Calculated properties

Re3S4Br [P21/c], (011) surface, ending in Br over S, from the bulk band edges; HSE06; EA: 4.54 eV
trigonal Ba$_5$V$_5$O$_{14}$(10$\bar{1}$0) surface [P$\bar{3}$m1, No. 164], terminated by O (out of Ba$_2$VO$_2$) over Ba$_2$VO$_2$ and O, from the bulk band edges; r2SCAN; EA: 2.66 eV
cubic In$_3$GaSb$_4$(110) surface [P$\bar{4}$3m, No. 215], terminated by InGaSb$_2$ over Sb, from the bulk band edges; HSE06; EA: 4.45 eV
FeP3O9 [Cc], (010) surface, ending in FeO over O, from the bulk band edges; r2SCAN+U; EA: 6.40 eV
tetragonal indium monoxide(001) surface [I4/mmm, No. 139], terminated by In over 2 O, from the bulk band edges; r2SCAN; EA: 4.32 eV
tetragonal BiOS(103) surface [I4/mmm, No. 139], terminated by O over S, from the bulk band edges; HSE06; EA: 4.32 eV
monoclinic bismuth diselenide(31$\bar{2}$) surface [C2/m, No. 12], terminated by Se over Se, Se and Bi, from the bulk band edges; HSE06; EA: 4.08 eV
monoclinic CaNb(PO$_4$)$_2$(001) surface [C2/m, No. 12], terminated by a half-occupied layer of Ca over O, from the bulk band edges; HSE06; EA: 1.43 eV